Ta3Nb2C5 [R-3m], +1% biaxial strain in the (0001) plane; PET-MAD-S 1.6 (machine-learned potential); E(ε) − E(0) 2.323 meV per atom; average in-plane stress (tensile positive) 3.321 GPa
Cu1 Ir1 [P6̄m2, No. 187], +1.5% (0001) biaxial strain; PET-OMat-S (machine-learned potential); E(ε) − E(0) 8.872 meV per atom; average in-plane stress (tensile positive) 6.640 GPa